Computed values

tetragonal Ba3ZrSn2O9 (P4/mmm, no. 123) by r2SCAN+SOC => calculated smallest direct gap 2.083 eV
rhombohedral ordered In1.5Al0.5O3 (R3, no. 146) by LDA => calculated smallest direct gap 1.507 eV